Simulation summary

Task: estimate the PBEsol result for GaAl2AsSb2(100) (Imm2) (8.5 Å thin film).
Answer: average nearest-neighbor distance ⟨d_NN⟩ 2.519 angstrom, film thickness measured between the outermost atomic centers 7.065 angstrom and shortest interatomic distance 2.433 angstrom

Task: estimate the PET-OMat-S (machine-learned potential) result for the point defect Hf_Sc (site 1 of 3) in Sc5AlN6 (scandium aluminum nitride) (C2/m) (1 out of 15).
Answer: substitution energy -0.37 eV